{"formula": "PtAgC4N4", "sg": "Cmcm, #63", "xc": "DFT (PBEsol)", "density of states N(E) averaged over approximately EF ± 0.4 eV [states/eV per atom]": 0.316}
{"formula": "Zr2Pt2Se7Te", "sg": "P3m1, #156", "xc": "r2SCAN+D3(BJ)", "density of states N(E) averaged over approximately EF ± 0.4 eV [states/eV per atom]": 0.180}
{"formula": "BaPdSiGe2", "sg": "Fmm2, #42", "xc": "DFT (PBEsol)", "density of states N(E) averaged over approximately EF ± 0.4 eV [states/eV per atom]": 0.349}
{"formula": "HgCu2S2Te", "sg": "P3m1", "xc": "hybrid DFT (HSE06)", "density of states N(E) averaged over approximately EF ± 0.4 eV [states/eV per atom]": 0.487}
{"formula": "Ca2Mn4N2AsP", "sg": "Amm2, #38", "xc": "DFT (PBEsol)", "remark": "not the ground state", "density of states N(E) averaged over approximately EF ± 0.4 eV [states/eV per atom]": 0.681, "spin polarisation near the Fermi level [%]": -19.26, "G_VRH [GPa]": 79.29, "Young's modulus (Voigt–Reuss–Hill average) [GPa]": 204.3, "ω_max(Γ) of the simulation cell [cm⁻¹]": 745.4, "largest local spin magnetic moment μ_spin [Bohr magnetons]": 1.053}
{"formula": "Gd2Co2Si5Ge", "sg": "Amm2, #38", "xc": "HISS", "density of states N(E) averaged over approximately EF ± 0.4 eV [states/eV per atom]": 0.220, "spin polarisation near the Fermi level [%]": 2.86, "largest local spin magnetic moment μ_spin [Bohr magnetons]": 7.073, "formation energy referenced to the I4mm phases of GdCoSi3 and GdCoGe3 [meV/atom]": -1.114}
{"formula": "ordered Zr0.5Ti2.5O", "sg": "Imm2, #44", "xc": "hybrid DFT (HSE06)", "remark": "doubtful: the cells may differ in a second way, such as a distortion that only some of them made, so their differences needn't come from the stated change", "density of states N(E) averaged over approximately EF ± 0.4 eV [states/eV per atom]": 0.342, "ω_max(Γ) of the simulation cell [cm⁻¹]": 615.4}
{"formula": "ScInSe2", "sg": "Cm, #8", "xc": "DFT (LDA)", "density of states N(E) averaged over approximately EF ± 0.4 eV [states/eV per atom]": 0.150}
{"formula": "KAg4NBr2", "sg": "R-3m, #166", "xc": "OFR2", "density of states N(E) averaged over approximately EF ± 0.4 eV [states/eV per atom]": 0.176}
{"formula": "VCr2S6", "sg": "P-31m", "xc": "hybrid DFT (HSE06)", "density of states N(E) averaged over approximately EF ± 0.4 eV [states/eV per atom]": 0.268, "spin polarisation near the Fermi level [%]": 55.63, "largest local spin magnetic moment μ_spin [Bohr magnetons]": 2.835}
{"formula": "CrCu3Te4", "sg": "P-43m, #215", "xc": "HISS", "density of states N(E) averaged over approximately EF ± 0.4 eV [states/eV per atom]": 0.363, "spin polarisation near the Fermi level [%]": 30.09, "largest local spin magnetic moment μ_spin [Bohr magnetons]": 3.445}
{"formula": "CaTaO3", "sg": "P4/mbm, #127", "xc": "DFT (LDA)", "density of states N(E) averaged over approximately EF ± 0.4 eV [states/eV per atom]": 0.245, "G_VRH [GPa]": 83.77, "Young's modulus (Voigt–Reuss–Hill average) [GPa]": 219.9, "C11 [GPa]": 256.8, "C12 [GPa]": 150.1, "C13 [GPa]": 124.2}